Calculations on Zr2Ti3MoN6 [Cm] with PET-OMat-S (machine-learned potential) yield an elastic Debye temperature of 659.8 K.
Calculations on Al1 Li1 S2 [I-42d] with PBE yield an elastic Debye temperature of 407.7 K.
With LDA, we obtain for As1 In4 P1 Sb2 [P-42m] (remark: doubtful) an elastic Debye temperature of 217.4 K.
Calculations on Al6 As2 P3 Sb1 [C2] with SevenNet-0 (machine-learned potential) yield an elastic Debye temperature of 382.1 K.
Calculations on Fe1 Ta3 [Fm-3m] with PBEsol yield an elastic Debye temperature of 293.0 K.
Calculations on Sc2AlN3 [Immm] with r2SCAN yield an elastic Debye temperature of 936.4 K.
With MACE-MPA-0 (machine-learned potential), we obtain for Mg4 S3 Te1 [Pm] an elastic Debye temperature of 285.5 K.
Calculations on Al3 As2 In5 Sb6 [Pm] with PBEsol (remark: doubtful) yield an elastic Debye temperature of 225.3 K.
Calculations on Ge3 Si1 [P-4m2] with LDA yield an elastic Debye temperature of 415.2 K.
Calculations on Cs1 O6 Rb3 Se1 W1 [P3] with PET-OMat-S+D3(BJ) (machine-learned potential) yield an elastic Debye temperature of 145.1 K.
Calculations on Cl2 Li1 Na1 [P4/mmm] with PET-OMat-S (machine-learned potential) yield an elastic Debye temperature of 345.6 K.
Calculations on Al4 O10 Si1 Sn1 [Amm2] with rigid-ion Morse (force field) (remark: doubtful: it relaxed to a cell whose proportions differ from the given one's by over 8%) yield an elastic Debye temperature of 647.2 K.
With MACE-MPA-0 (machine-learned potential), we obtain for O4 Ta1 Y1 [P2_1/c] an elastic Debye temperature of 492.3 K.
Calculations on Cd4 Se1 Te3 [P-43m] with MACE-MPA-0 (machine-learned potential) yield an elastic Debye temperature of 151.5 K.
Calculations on Al2 In1 N3 [Cmc2_1] with r2SCAN yield an elastic Debye temperature of 639.9 K.
With PET-MAD-S 1.6 (machine-learned potential), we obtain for Cd8 S3 Se1 Te4 [P3m1] an elastic Debye temperature of 162.8 K.
With EAM (force field), we obtain for Ag3Pt [Pm-3m] an elastic Debye temperature of 240.9 K.
Calculations on C5 Ge1 Pb2 Si4 [Cm] with PET-OMat-S (machine-learned potential) yield an elastic Debye temperature of 504.1 K.
With PBEsol+D3(BJ), we obtain for Ag1 Au2 F8 Na1 [I422] an elastic Debye temperature of 221.6 K.
With EAM (force field), we obtain for Cu5Ag3 [I4/mmm] an elastic Debye temperature of 314.2 K.
Calculations on ZnCd3Te4 [Pm-3m] with PET-OMAD-S (machine-learned potential) yield an elastic Debye temperature of 195.2 K.
With PBEsol, we obtain for NaLiTaNbO6 [R3] an elastic Debye temperature of 500.9 K.
With PBE, we obtain for Br1 F1 Na2 [P4/mmm] an elastic Debye temperature of 274.5 K.
Calculations on NiAgCu2 [P4mm] with PBEsol yield an elastic Debye temperature of 313.0 K.
With PET-MAD-S 1.6 (machine-learned potential), we obtain for Cd1 Hg1 Te2 [P-4m2] an elastic Debye temperature of 120.6 K.
Calculations on Ge1 O8 Si1 Sn2 [Imm2] with MACE-MPA-0 (machine-learned potential) yield an elastic Debye temperature of 595.4 K.
With PET-MAD-S 1.6 (machine-learned potential), we obtain for Bi2 Ge1 Sb2 Sn1 Te8 [C2/m] an elastic Debye temperature of 150.3 K.
Calculations on ZrTaC2 [P4/mmm] with PET-OMAD-S (machine-learned potential) yield an elastic Debye temperature of 571.0 K.
With PET-MAD-S 1.6 (machine-learned potential), we obtain for Ag6 Br1 Cl1 Cr2 O8 [P4mm] an elastic Debye temperature of 173.6 K.
Calculations on Ge1 Ni1 Pd1 [Amm2] with PBE yield an elastic Debye temperature of 294.1 K.
Calculations on Ta2BP [R-3m] with PBEsol yield an elastic Debye temperature of 455.1 K.
With PBEsol, we obtain for S3 Se1 Te1 Zn5 [Imm2] an elastic Debye temperature of 294.9 K.